Computed values

* interstitial H near the interface of fully strained Si0.5Ge0.5 on Si(001), 4.1 Å on the Si side of interface 1, coordinated by 2 Si at charge +1 and by 1 Si at charge -1: r2SCAN meta-GGA (remark: one site in one model; shallow levels aren't counted) charge state with minimum formation energy at the Si0.5Ge0.5 VBM 1 e, stable charge state at the CBM of Si0.5Ge0.5 -1 e
* SiO2 on Si0.5Ge0.5(001) with the in-plane lattice parameter of the Si0.5Ge0.5 fixed to that of Si, Si dangling bond (backed by two Si and one Ge, a model of the Pb1 centre) near the interface, in the Si0.5Ge0.5, 1.0 Å away from interface 1: TASK (remark: one site in one model; shallow levels aren't counted) charge state with minimum formation energy at the Si0.5Ge0.5 VBM 0.00 e, stable charge state at the CBM of Si0.5Ge0.5 -1 e
* silicon dangling bond backed by one germanium, one oxygen and one silicon atom near the interface of HfO2/SiO2 on Si0.5Ge0.5(001) strained to the silicon lattice, 0.4 Å into the Si0.5Ge0.5 from interface 4, lower (001) face of Si0.5Ge0.5 against SiO2: HISS (remark: one site in one model; shallow levels aren't counted) charge state with minimum formation energy at the Si0.5Ge0.5 VBM 0.00 e, stable charge state at the CBM of Si0.5Ge0.5 -1 e